DFT results

Compound; System; Functional; Remark; Result
hydrogen at the coincidence interface joining Ir(111) to bcc Ta(110); one solute atom per 0.77 nm², matched at 6:5 surface cells, rotated by 19.5°, Ta strained by 0.8% and -1.3%; PBEsol; "the same calculation in r2SCAN missed its lab check; an idealized interface, with no sites tried inside the Ta; the conductor would break within itself first"; Rice-Wang change in the work of separation per solute atom (negative if embrittling) (solute on the Ir fracture surface) -0.24 eV
B substituting for Si at the (101) twin boundary in MnP-type NiSi; one solute atom per 1.01 nm²; RPBE; "not checked against measurements; the fracture surfaces are metastable"; Rice-Wang change in the work of separation per solute atom (negative if embrittling) (solute at its most stable site on either fracture surface) -0.56 eV
interstitial H at the metastable form of the coincidence interface of NiAl(110) with N-terminated wurtzite AlN(000-1); one solute atom per 0.93 nm², matched at 8:11 surface cells, rotated by 12.4°, AlN strained by 3.7% and -2.7%; r2SCAN; "this method missed its lab check; an idealized interface, with no sites tried inside the AlN; the clean interface may be only metastable; the conductor would break within itself first; the fracture surfaces are metastable; includes a transfer of charge that parted faces wouldn't have"; "Rice-Wang change in the work of separation per solute atom (negative if embrittling) (solute on the AlN fracture surface) -2.42 eV; change in the work of separation per area (solute on the AlN fracture surface) -0.42 J/m²"
Cl substituting for Co at the coincidence interface of Si-terminated CoSi2(111) with β-Si3N4(0001); one solute atom per 0.49 nm², matched at 4:1 surface cells, rotated by 0°, Si3N4 strained by -1.2% and -1.2%; r2SCAN; "this method missed its lab check; an idealized interface, with no sites tried inside the Si3N4; may not be fully relaxed; the fracture surfaces are metastable"; "Rice-Wang change in the work of separation per solute atom (negative if embrittling) (solute on the CoSi2 fracture surface) -2.42 eV; change in the work of separation per area (solute on the CoSi2 fracture surface) -0.79 J/m²"
S at the Σ7 (111) twist grain boundary in fcc Cu; one solute atom per 1.16 nm²; PBEsol; only its sign in r2SCAN was checked against measurements; Rice-Wang change in the work of separation per solute atom (negative if embrittling) (solute at its most stable site on either fracture surface) -1.47 eV
interstitial H at the Σ11 (113)[1-10] symmetric tilt grain boundary in L12 Al3Sc; one solute atom per 1.11 nm²; PBEsol; not checked against measurements; Rice-Wang change in the work of separation per solute atom (negative if embrittling) (solute at its most stable site on either fracture surface) -0.37 eV
Mn at the Σ7 symmetric tilt GB with (321) boundary plane and [1̄11] rotation axis in fcc Rh; one solute atom per 0.81 nm²; PBEsol; only its sign in r2SCAN was checked against measurements; Rice-Wang change in the work of separation per solute atom (negative if embrittling) (solute at its most stable site on either fracture surface) -0.32 eV
C at the (213̄1) TB in hcp Ru; one solute atom per 0.93 nm²; PBEsol; only its sign in r2SCAN was checked against measurements; Rice-Wang change in the work of separation per solute atom (negative if embrittling) (solute at its most stable site on either fracture surface) -0.49 eV
fluorine interstitial at the coincident-site interface joining the tetragonal polymorph of WSi₂(110) to the N-terminated TiN(111) face; one solute atom per 0.71 nm², matched at 4:9 surface cells, rotated by 0.2°, TiN strained by 1.2% and 0.4%; r2SCAN; "this method missed its lab check; an idealized interface, with no sites tried inside the TiN"; "Rice-Wang change in the work of separation per solute atom (negative if embrittling) (solute on the WSi2 fracture surface) -1.78 eV; change in the work of separation per area (solute on the WSi2 fracture surface) -0.40 J/m²"
Ti at the coincidence interface of Ru(0001) with β-Si₃N₄(0001); one solute atom per 1.58 nm², matched at 25:3 surface cells, rotated by 30°, Si3N4 strained by 2.6% and 2.6%; r2SCAN; "this method missed its lab check; an idealized interface, with no sites tried inside the Si3N4; includes a transfer of charge that parted faces wouldn't have"; "Rice-Wang change in the work of separation per solute atom (negative if embrittling) (solute on the Si3N4 fracture surface) 1.10 eV; change in the work of separation per area (solute on the Si3N4 fracture surface) 0.11 J/m²"
P→Ir substitution (P in place of Ir) at the Σ3 (111)[11̄0] symmetric tilt GB in CsCl-structure IrAl; one solute atom per 0.62 nm²; PBEsol; "not checked against measurements; the fracture surfaces are metastable"; Rice-Wang change in the work of separation per solute atom (negative if embrittling) (solute at its most stable site on either fracture surface) -2.56 eV
Mn at the coincidence-site interface formed by joining Cu(111) to W(110); one solute atom per 1.11 nm², matched at 10:8 surface cells, rotated by 5.3°, W strained by -0.3% and -2.3%; RPBE; "the same calculation in r2SCAN missed its lab check; an idealized interface, with no sites tried inside the W; the conductor would break within itself first"; Rice-Wang change in the work of separation per solute atom (negative if embrittling) (solute on the Cu fracture surface) 0.28 eV